Calculated properties

Li₂RbF₃ (space group I4/mmm, tetragonal) by PBEsol => electron effective mass m* 0.56 m₀
TaLa₂NaS₃O₃ (space group Pc, monoclinic) by r2SCAN (remark: doubtful) => hole effective mass (harmonic mean over directions) 2.620 m₀